DFT results

When the reaction O-[C3H9Si]* + Ru(EtCp)2 → O-Ru(EtCp)* + [C3H9Si]EtCp (Ru(EtCp)2 = bis(ethylcyclopentadienyl)ruthenium) at a full inhibitor layer of (dimethylamino)trimethylsilane (bound by SiMe3(NMe2) + H* → SiC3H9* + C2H7N; 2.8 per nm²), less one molecule per cell, on wz-CoO(0001) with 5.7 bridging OH nm⁻², as a model of the native oxide on cobalt (surface cell area 1.40 nm², p = 10 Pa) is calculated with transition-state theory on HSE06-D3(BJ)//r2SCAN+rVV10 (remark: not checked against measurements; a higher saddle may lie on the way; from a constrained structure, not a true saddle; with estimated vibrations), the log10 of the net rate per site in s⁻¹, ignoring competing reactions (150 °C) is -43.8, the log10 of the net rate per site in s⁻¹, ignoring competing reactions (250 °C) is -35.8 and the log10 of the net rate per site in s⁻¹, ignoring competing reactions (350 °C) is -30.3. When the reaction [C8H18O3P]* + Ru(tmm)(CO)3 → [C8H18O3P]Ru(tmm)(CO)2* + CO (Ru(tmm)(CO)3 = tricarbonyl(trimethylenemethane)ruthenium) at a full inhibitor layer of octylphosphonic acid (bound by OctPO3H2 → PC8H18O3* + ½ H2; 5.4 per nm²) on clean Cu(111) (surface cell area 1.48 nm², p = 10 Pa) is calculated with transition-state theory on rev-vdW-DF2//r2SCAN+rVV10 (remark: not checked against measurements; an inhibitor lifts off the surface, over an unknown barrier; from a constrained structure, not a true saddle; the final products' energy is unknown; with estimated vibrations), the log10 of the net rate per site in s⁻¹, ignoring competing reactions (150 °C) is -76.3, the log10 of the net rate per site in s⁻¹, ignoring competing reactions (250 °C) is -61.9 and the log10 of the net rate per site in s⁻¹, ignoring competing reactions (350 °C) is -52.1.